LiFeAsO4 (No. 7)
functional: r2SCAN+U
density: 3.58 g/cm³